Calculated properties

reaction Rh(acac)3(g) + 1/2 (CH3)3CNH2(g) → Rh(s) + 3 Hacac(g) + 1/2 CH3CCH(g) + 1/2 HCN(g), Hacac: acetylacetone (enol), acac: acetylacetonate / optB88-vdW//rev-vdW-DF2 (remark: this method missed its lab check, putting depositions too far uphill) / reaction energy without zero-point or thermal corrections 2.18 eV / reaction free energy at 200 °C with each gas at 1 bar -0.29 eV / reaction free energy at 300 °C with each gas at 1 bar -0.74 eV / reaction free energy at 400 °C with each gas at 1 bar -1.19 eV
reaction Ru(EtCp)(dmpd)(g) + chd(g) → Ru(s) + cyclo[C(CHCH3)CHCHCHCH](g) + cyclo[CH2CH2CH2CH2CHCH](g) + 2 CH3CCH(g) + 1/2 C2H4(g), chd: 1,3-cyclohexadiene, dmpd: 2,4-dimethylpentadienyl / rev-vdW-DF2 (remark: this method missed its lab check, putting depositions too far uphill) / reaction energy without zero-point or thermal corrections 3.67 eV / reaction free energy at 200 °C with each gas at 1 bar 1.22 eV / reaction free energy at 300 °C with each gas at 1 bar 0.75 eV / reaction free energy at 400 °C with each gas at 1 bar 0.29 eV
the reaction IrCp(CO)2(g) + 29/4 O2(g) → Ir(s) + 7 CO2(g) + 5/2 H2O(g) / r2SCAN+rVV10//rev-vdW-DF2 (remark: this method missed its lab check, putting depositions too far uphill) / reaction energy without zero-point or thermal corrections -31.37 eV / reaction free energy at 200 °C with each gas at 1 bar -31.60 eV / reaction free energy at 300 °C with each gas at 1 bar -31.70 eV / reaction free energy at 400 °C with each gas at 1 bar -31.80 eV
the reaction NbCp(CO)4(g) + 11/3 SiH2I2(g) → NbSi2(s) + 5/3 SiI4(g) + 5/3 CH3CCH(g) + 4 CO(g) + 5/2 H2(g) + 2/3 HI(g) / optB88-vdW//rev-vdW-DF2 (remark: this method missed its lab check, putting depositions too far uphill) / reaction energy without zero-point or thermal corrections 4.84 eV / reaction free energy at 200 °C with each gas at 1 bar 0.90 eV / reaction free energy at 300 °C with each gas at 1 bar 0.15 eV / reaction free energy at 400 °C with each gas at 1 bar -0.60 eV
reaction 16 TiAl(s) + Al(CH3)3(g) → 17/2 TiAl2(s) + 9/2 TiH2(s) + 3 TiC(s) / optB88-vdW//rev-vdW-DF2 (remark: this method missed its lab check, putting depositions too far uphill) / reaction energy without zero-point or thermal corrections -9.55 eV / reaction free energy at 200 °C with each gas at 1 bar -8.13 eV / reaction free energy at 300 °C with each gas at 1 bar -7.73 eV / reaction free energy at 400 °C with each gas at 1 bar -7.33 eV
reaction Pt(MeCp)(CH3)3(g) + 1/3 Si3H8(g) → PtSi(s) + cyclo[C(CH2)CHCHCHCH](g) + 3/2 C2H4(g) + 10/3 H2(g) / r2SCAN+rVV10//rev-vdW-DF2 (remark: this method missed its lab check, putting depositions too far uphill) / reaction energy without zero-point or thermal corrections 0.36 eV / reaction free energy at 200 °C with each gas at 1 bar -2.76 eV / reaction free energy at 300 °C with each gas at 1 bar -3.30 eV / reaction free energy at 400 °C with each gas at 1 bar -3.84 eV
reaction Ta(CH3)3Cl2(g) + 4 [Al(CH3)2Cl]2(g) → Al3Ta(s) + 5 Al(CH3)Cl2(g) + 14 CH3(g) / r2SCAN+rVV10//rev-vdW-DF2 (remark: this method missed its lab check, putting depositions too far uphill) / reaction energy without zero-point or thermal corrections 26.80 eV / reaction free energy at 200 °C with each gas at 1 bar 15.53 eV / reaction free energy at 300 °C with each gas at 1 bar 13.50 eV / reaction free energy at 400 °C with each gas at 1 bar 11.49 eV
reaction 5/3 CuAl2(s) + AlH(CH3)2(g) → 2/3 Al4C3(s) + 5/3 CuAl(s) + 7/2 H2(g) / optB88-vdW//rev-vdW-DF2 (remark: this method missed its lab check, putting depositions too far uphill) / reaction energy without zero-point or thermal corrections -0.76 eV / reaction free energy at 200 °C with each gas at 1 bar -2.11 eV / reaction free energy at 300 °C with each gas at 1 bar -2.28 eV / reaction free energy at 400 °C with each gas at 1 bar -2.46 eV
reaction Co(CH2CHCH2)(CO)3(g) → Co(s) + 1/2 C2H4(g) + C2H2(g) + 3 CO(g) + 1/2 H2(g) / r2SCAN+rVV10//rev-vdW-DF2 (remark: this method missed its lab check, putting depositions too far uphill) / reaction energy without zero-point or thermal corrections 5.01 eV / reaction free energy at 200 °C with each gas at 1 bar 1.88 eV / reaction free energy at 300 °C with each gas at 1 bar 1.31 eV / reaction free energy at 400 °C with each gas at 1 bar 0.74 eV
the reaction 2 Ni(CH2CHCH2)Cp(g) + SiHCl3(g) + 3 H2(g) → Ni2Si(s) + 2 CpH(g) + 2 CH3CHCH2(g) + 3 HCl(g) / rev-vdW-DF2 (remark: this method missed its lab check, putting depositions too far uphill) / reaction energy without zero-point or thermal corrections -1.36 eV / reaction free energy at 200 °C with each gas at 1 bar -2.12 eV / reaction free energy at 300 °C with each gas at 1 bar -2.34 eV / reaction free energy at 400 °C with each gas at 1 bar -2.55 eV
reaction 1/2 [RuF5]2(g) + 9/2 SiH3Cl(g) → RuSi(s) + 5/4 SiF4(g) + 9/4 SiCl2(g) + 27/4 H2(g) / r2SCAN+rVV10//rev-vdW-DF2 (remark: this method missed its lab check, putting depositions too far uphill) / reaction energy without zero-point or thermal corrections -7.64 eV / reaction free energy at 200 °C with each gas at 1 bar -10.85 eV / reaction free energy at 300 °C with each gas at 1 bar -11.45 eV / reaction free energy at 400 °C with each gas at 1 bar -12.06 eV
reaction 31 Ni(CH2CHCH2)Cp(g) + 6 Si2Cl6(g) + 18 H2(g) → Ni31Si12(s) + 31 CpH(g) + 31 CH2CCH2(g) + 36 HCl(g) / r2SCAN+rVV10//rev-vdW-DF2 (remark: this method missed its lab check, putting depositions too far uphill) / reaction energy without zero-point or thermal corrections 39.80 eV / reaction free energy at 200 °C with each gas at 1 bar 3.45 eV / reaction free energy at 300 °C with each gas at 1 bar -3.52 eV / reaction free energy at 400 °C with each gas at 1 bar -10.33 eV
the reaction Sc(MeCp)3(g) + 3 Al(CH3)3(g) → Al3Sc(s) + 9/2 cyclo[C(CH2)CHCHCHCH](g) + 21/2 H2(g) / rev-vdW-DF2 (remark: this method missed its lab check, putting depositions too far uphill) / reaction energy without zero-point or thermal corrections 11.14 eV / reaction free energy at 200 °C with each gas at 1 bar 3.70 eV / reaction free energy at 300 °C with each gas at 1 bar 2.54 eV / reaction free energy at 400 °C with each gas at 1 bar 1.36 eV
the reaction Ti(N(CH3)2)2Cl2(g) + 13 AlH(CH3)2(g) → Al3Ti(s) + 2 Al(N(CH3)2)(CH3)2(g) + 6 Al(CH3)3(g) + 2 Al(CH3)2Cl(g) + 13/2 H2(g) / optB88-vdW//rev-vdW-DF2 (remark: this method missed its lab check, putting depositions too far uphill) / reaction energy without zero-point or thermal corrections -6.29 eV / reaction free energy at 200 °C with each gas at 1 bar -6.07 eV / reaction free energy at 300 °C with each gas at 1 bar -6.09 eV / reaction free energy at 400 °C with each gas at 1 bar -6.11 eV
reaction 2 Ru(acac)3(g) + 21/2 [AlH(CH3)2]2(g) → Ru2Al3(s) + 4 AlH2(acac)(g) + 14 Al(CH3)3(g) + 2 Hacac(g) + 11/2 H2(g), Hacac: acetylacetone (enol), acac: acetylacetonate / optB88-vdW//rev-vdW-DF2 (remark: this method missed its lab check, putting depositions too far uphill) / reaction energy without zero-point or thermal corrections -2.09 eV / reaction free energy at 200 °C with each gas at 1 bar -12.54 eV / reaction free energy at 300 °C with each gas at 1 bar -14.54 eV / reaction free energy at 400 °C with each gas at 1 bar -16.54 eV
reaction 1/2 [CoCl2]2(g) + 3 SiH3CH3(g) → CoSi2(s) + SiCl2(g) + 3 H2(g) + 3 CH4(g) / rev-vdW-DF2 (remark: this method missed its lab check, putting depositions too far uphill) / reaction energy without zero-point or thermal corrections -3.45 eV / reaction free energy at 200 °C with each gas at 1 bar -5.04 eV / reaction free energy at 300 °C with each gas at 1 bar -5.36 eV / reaction free energy at 400 °C with each gas at 1 bar -5.69 eV
reaction 1/2 [NiCl2]2(g) + Si3H8(g) → NiSi2(s) + SiCl2(g) + 4 H2(g) / rev-vdW-DF2 (remark: this method missed its lab check, putting depositions too far uphill) / reaction energy without zero-point or thermal corrections -2.68 eV / reaction free energy at 200 °C with each gas at 1 bar -4.47 eV / reaction free energy at 300 °C with each gas at 1 bar -4.80 eV / reaction free energy at 400 °C with each gas at 1 bar -5.13 eV
reaction 5 Zn(C2H5)2(g) + MoF5(g) → Mo(s) + 5 Zn(C2H5)F(g) + 5 C2H4(g) + 5/2 H2(g) / rev-vdW-DF2 (remark: this method missed its lab check, putting depositions too far uphill) / reaction energy without zero-point or thermal corrections 2.49 eV / reaction free energy at 200 °C with each gas at 1 bar -2.32 eV / reaction free energy at 300 °C with each gas at 1 bar -3.18 eV / reaction free energy at 400 °C with each gas at 1 bar -4.02 eV
the reaction 3 RhF6(g) + 17/2 SiH3N(CH3)2(g) → Rh3Si4(s) + 9/2 SiF4(g) + 17/2 HN(CH3)2(g) + 17/2 H2(g) / optB88-vdW//rev-vdW-DF2 (remark: this method missed its lab check, putting depositions too far uphill) / reaction energy without zero-point or thermal corrections -47.39 eV / reaction free energy at 200 °C with each gas at 1 bar -52.26 eV / reaction free energy at 300 °C with each gas at 1 bar -53.32 eV / reaction free energy at 400 °C with each gas at 1 bar -54.38 eV
reaction 2 Co(Me-amd)2(g) + 11 AlH3(N(CH3)3)(g) → Co2Al9(s) + 2 AlH2(Me-amd)(g) + 11 N(CH3)3(g) + 2 CH3CN(g) + 2 HCN(g) + 31/2 H2(g) + 2 CH4(g), Me-amd: N,N'-dimethylacetamidinate / RPBE//rev-vdW-DF2 (remark: this method missed its lab check, putting depositions too far uphill) / reaction energy without zero-point or thermal corrections -6.83 eV / reaction free energy at 200 °C with each gas at 1 bar -20.89 eV / reaction free energy at 300 °C with each gas at 1 bar -23.53 eV / reaction free energy at 400 °C with each gas at 1 bar -26.19 eV
reaction 1/2 [RhCl(PF3)2]2(g) + 2 AlI3(g) → RhAl(s) + AlClI2(g) + 2 PF3(g) + 2 I2(g) / RPBE//rev-vdW-DF2 (remark: this method missed its lab check, putting depositions too far uphill) / reaction energy without zero-point or thermal corrections 1.54 eV / reaction free energy at 200 °C with each gas at 1 bar -0.33 eV / reaction free energy at 300 °C with each gas at 1 bar -0.68 eV / reaction free energy at 400 °C with each gas at 1 bar -1.03 eV
reaction Ti(CH3CH(CH3)O)4(g) + 27/11 Al(CH3)3(g) → TiAl(s) + 16/11 Al(CH3CH(CH3)O)(CH3)2(g) + 28/11 CH3CHCH2(g) + 7/11 CH3CCH(g) + 28/11 CO(g) + 147/22 H2(g) / r2SCAN+rVV10//rev-vdW-DF2 (remark: this method missed its lab check, putting depositions too far uphill) / reaction energy without zero-point or thermal corrections 12.24 eV / reaction free energy at 200 °C with each gas at 1 bar 4.19 eV / reaction free energy at 300 °C with each gas at 1 bar 2.83 eV / reaction free energy at 400 °C with each gas at 1 bar 1.46 eV
reaction TaBr5(g) + 9 SiH2I2(g) → TaSi2(s) + 9/2 SiI4(g) + 5/2 SiBr2(g) + 9 H2(g) / RPBE//rev-vdW-DF2 (remark: this method missed its lab check, putting depositions too far uphill) / reaction energy without zero-point or thermal corrections 2.61 eV / reaction free energy at 200 °C with each gas at 1 bar -0.46 eV / reaction free energy at 300 °C with each gas at 1 bar -1.02 eV / reaction free energy at 400 °C with each gas at 1 bar -1.59 eV
reaction Ni(dmap)2(g) + 1/3 Si3H8(g) → NiSi(s) + 2 CH3N(CH3)CH2C(CH3)O(g) + 7/3 H2(g), dmap: 1-dimethylamino-2-propoxide / RPBE//rev-vdW-DF2 (remark: this method missed its lab check, putting depositions too far uphill) / reaction energy without zero-point or thermal corrections -0.84 eV / reaction free energy at 200 °C with each gas at 1 bar -3.55 eV / reaction free energy at 300 °C with each gas at 1 bar -4.04 eV / reaction free energy at 400 °C with each gas at 1 bar -4.53 eV
reaction 2 RuAl(s) + Al(CH3CH(CH2)CH3)3(g) → Ru2Al3(s) + 21/4 C(s) + 27/4 CH4(g) / r2SCAN+rVV10//rev-vdW-DF2 (remark: this method missed its lab check, putting depositions too far uphill) / reaction energy without zero-point or thermal corrections -3.66 eV / reaction free energy at 200 °C with each gas at 1 bar -7.48 eV / reaction free energy at 300 °C with each gas at 1 bar -8.19 eV / reaction free energy at 400 °C with each gas at 1 bar -8.87 eV
the reaction Cu(dmap)2(g) → Cu(s) + 2 CH3N(CH3)CH2C(CH3)O(g) + H2(g), dmap: 1-dimethylamino-2-propoxide / RPBE//rev-vdW-DF2 (remark: this method missed its lab check, putting depositions too far uphill) / reaction energy without zero-point or thermal corrections -0.35 eV / reaction free energy at 200 °C with each gas at 1 bar -2.44 eV / reaction free energy at 300 °C with each gas at 1 bar -2.81 eV / reaction free energy at 400 °C with each gas at 1 bar -3.18 eV
the reaction CoCp2(g) + 2 Al(CH3)2Cl(g) + 6 H2(g) → CoAl(s) + Al(CH3)Cl2(g) + 2 CH3CHCH2(g) + 2 C2H4(g) + CH3(g) + 2 CH4(g) / r2SCAN+rVV10//rev-vdW-DF2 (remark: this method missed its lab check, putting depositions too far uphill) / reaction energy without zero-point or thermal corrections -2.97 eV / reaction free energy at 200 °C with each gas at 1 bar -1.86 eV / reaction free energy at 300 °C with each gas at 1 bar -1.82 eV / reaction free energy at 400 °C with each gas at 1 bar -1.75 eV
the reaction 7/2 IrSi(s) + Ir(acac)(CO)2(g) → 3/2 Ir3Si(s) + 2 SiO2(s) + 21/4 C(s) + 7/4 CH4(g), acac: acetylacetonate / RPBE//rev-vdW-DF2 (remark: this method missed its lab check, putting depositions too far uphill) / reaction energy without zero-point or thermal corrections -7.40 eV / reaction free energy at 200 °C with each gas at 1 bar -7.03 eV / reaction free energy at 300 °C with each gas at 1 bar -6.95 eV / reaction free energy at 400 °C with each gas at 1 bar -6.85 eV
reaction MoOCl4(g) + 4 SiHCl3(g) + 3 H2(g) → MoSi2(s) + SiCl4(g) + SiCl3OH(g) + 9 HCl(g) / rev-vdW-DF2 (remark: this method missed its lab check, putting depositions too far uphill) / reaction energy without zero-point or thermal corrections 2.22 eV / reaction free energy at 200 °C with each gas at 1 bar 0.39 eV / reaction free energy at 300 °C with each gas at 1 bar 0.00 eV / reaction free energy at 400 °C with each gas at 1 bar -0.39 eV
reaction Ru(Me-amd)2(CO)2(g) + 3 [Al(N(CH3)2)3]2(g) → RuAl6(s) + 2 CH3CHNCH3(g) + 9 HN(CH3)2(g) + 9 CH3NCH2(g) + CH2NH(g) + HCN(g) + 2 CO(g), Me-amd: N,N'-dimethylacetamidinate / optB88-vdW//rev-vdW-DF2 (remark: this method missed its lab check, putting depositions too far uphill) / reaction energy without zero-point or thermal corrections 25.19 eV / reaction free energy at 200 °C with each gas at 1 bar 7.79 eV / reaction free energy at 300 °C with each gas at 1 bar 4.48 eV / reaction free energy at 400 °C with each gas at 1 bar 1.20 eV
reaction 5/2 Mo(s) + CH3OH(g) → Mo2C(s) + 1/2 MoO2(s) + 2 H2(g) / r2SCAN+rVV10//rev-vdW-DF2 (remark: not checked against measurements) / reaction energy without zero-point or thermal corrections -1.32 eV / reaction free energy at 200 °C with each gas at 1 bar -2.03 eV / reaction free energy at 300 °C with each gas at 1 bar -2.09 eV / reaction free energy at 400 °C with each gas at 1 bar -2.16 eV